wurtzite manganese(II) oxide [P63mc] by r²SCAN+U => D_calc 4.43 g/cm3, decomposition energy (negative if stable) -101 meV/atom; vs observed: MnO (manganosite, cubic, Fm-3m): density = 5.364 g/cm³ (specific gravity)
Zn4Sb2S7 [Cm] by r²SCAN+rVV10 => volume per atom 23 Å³ per atom